Q: What does r²SCAN give for B2 HoHg?
A: The ε2^inter(3 eV) is 13 and the ε2^inter(5 eV) is 5.3.

Q: What does r²SCAN give for IrPdSb4 in P2_1/c, No. 14?
A: The ε2^inter(0.5 eV) is 53, the ε2^inter(0.75 eV) is 22, the ε2^inter(1 eV) is 18, the ε2^inter(1.25 eV) is 22, the ε2^inter(1.5 eV) is 23 and the ε2^inter(2 eV) is 30.

Q: What does r²SCAN give for Mg2AuGe in Pmmn, No. 59?
A: The ε2^inter(3 eV) is 6.5 and the ε2^inter(5 eV) is 5.0.

Q: What does r²SCAN give for Zr2Pt2Ag in P4/mbm, No. 127?
A: The ε2^inter(3 eV) is 14 and the ε2^inter(5 eV) is 9.0.

Q: What does r²SCAN give for V3WFe2 in P4/mmm, No. 123?
A: The ε2^inter(0.5 eV) is 55, the ε2^inter(0.75 eV) is 43, the ε2^inter(1 eV) is 36, the ε2^inter(1.25 eV) is 30, the ε2^inter(1.5 eV) is 29 and the ε2^inter(2 eV) is 26.

Task: estimate the r²SCAN result for Pd3Ag2Au4 in C2/m, No. 12.
Answer: ε2^inter(3 eV) 10 and ε2^inter(5 eV) 4.7

Q: What does r²SCAN give for CaScAuZn in P4mm, No. 99?
A: The ε2^inter(3 eV) is 8.8 and the ε2^inter(5 eV) is 4.0.

Task: estimate the r²SCAN result for Ca2Ni3AlSi4 in P-4m2, No. 115.
Answer: ε2^inter(0.5 eV) 68, ε2^inter(0.75 eV) 34, ε2^inter(1 eV) 24, ε2^inter(1.25 eV) 19, ε2^inter(1.5 eV) 14 and ε2^inter(2 eV) 9.9

Task: estimate the r²SCAN result for Mg6Ag5Zn in P2/m, No. 10.
Answer: ε2^inter(3 eV) 3.5 and ε2^inter(5 eV) 2.1

Task: estimate the r²SCAN result for Hf6Ru7Ga16 in Fm-3m, No. 225.
Answer: ε2^inter(0.5 eV) 108, ε2^inter(0.75 eV) 80, ε2^inter(1 eV) 45, ε2^inter(1.25 eV) 33, ε2^inter(1.5 eV) 25 and ε2^inter(2 eV) 16

Task: estimate the r²SCAN+rVV10 result for Au3TiTe4 in P-43m, No. 215.
Answer: ε2^inter(0.5 eV) 15, ε2^inter(0.75 eV) 4.6, ε2^inter(1 eV) 3.0, ε2^inter(1.25 eV) 1.2, ε2^inter(1.5 eV) 3.2 and ε2^inter(2 eV) 16

Q: What does r²SCAN give for Y4MgPd5 in P4/mmm, No. 123?
A: The ε2^inter(3 eV) is 6.3 and the ε2^inter(5 eV) is 8.4.

Task: estimate the r²SCAN result for ZrTaRu2 in P4/mmm, No. 123.
Answer: ε2^inter(0.5 eV) 57, ε2^inter(0.75 eV) 33, ε2^inter(1 eV) 22, ε2^inter(1.25 eV) 18, ε2^inter(1.5 eV) 17 and ε2^inter(2 eV) 19

Task: estimate the r²SCAN result for SrIr2Ga2 in Fddd, No. 70.
Answer: ε2^inter(0.5 eV) 58, ε2^inter(0.75 eV) 46, ε2^inter(1 eV) 29, ε2^inter(1.25 eV) 23, ε2^inter(1.5 eV) 19 and ε2^inter(2 eV) 14

Task: estimate the r²SCAN result for UCo4Sn in F-43m, No. 216.
Answer: ε2^inter(3 eV) 23 and ε2^inter(5 eV) 12

Task: estimate the r²SCAN result for Sc2AuSi2 in C2/m, No. 12.
Answer: ε2^inter(0.5 eV) 55, ε2^inter(0.75 eV) 40, ε2^inter(1 eV) 22, ε2^inter(1.25 eV) 18, ε2^inter(1.5 eV) 16 and ε2^inter(2 eV) 17

Task: estimate the r²SCAN result for ScRh4In3 in I4/mmm, No. 139.
Answer: ε2^inter(3 eV) 13 and ε2^inter(5 eV) 10

Q: What does r²SCAN give for LaCuGa in C2/m?
A: The ε2^inter(0.5 eV) is 71, the ε2^inter(0.75 eV) is 32, the ε2^inter(1 eV) is 26, the ε2^inter(1.25 eV) is 24, the ε2^inter(1.5 eV) is 23 and the ε2^inter(2 eV) is 21.

Task: estimate the r²SCAN result for Cr5Ga in Cmmm, No. 65.
Answer: ε2^inter(0.5 eV) 14, ε2^inter(0.75 eV) 23, ε2^inter(1 eV) 29, ε2^inter(1.25 eV) 39, ε2^inter(1.5 eV) 32 and ε2^inter(2 eV) 20

Task: estimate the r²SCAN result for Y4AuO7 in C2/m.
Answer: ε2^inter(3 eV) 1.0 and ε2^inter(5 eV) 1.6

Q: What does r²SCAN+rVV10 give for Sr2CaN in Immm, No. 71?
A: The ε2^inter(3 eV) is 4.2 and the ε2^inter(5 eV) is 2.5.

Task: estimate the r²SCAN result for Y4MgAl3 in P4/mmm, No. 123.
Answer: ε2^inter(0.5 eV) 5.0, ε2^inter(0.75 eV) 7.0, ε2^inter(1 eV) 13, ε2^inter(1.25 eV) 28, ε2^inter(1.5 eV) 35 and ε2^inter(2 eV) 29

Q: What does r²SCAN give for ZrNb2Al5 in I4/mmm, No. 139?
A: The ε2^inter(0.5 eV) is 56, the ε2^inter(0.75 eV) is 48, the ε2^inter(1 eV) is 31, the ε2^inter(1.25 eV) is 21, the ε2^inter(1.5 eV) is 22 and the ε2^inter(2 eV) is 23.

Task: estimate the r²SCAN result for HoRu4B4 in I4_1/acd, No. 142.
Answer: ε2^inter(0.5 eV) 35, ε2^inter(0.75 eV) 21, ε2^inter(1 eV) 29, ε2^inter(1.25 eV) 35, ε2^inter(1.5 eV) 31 and ε2^inter(2 eV) 28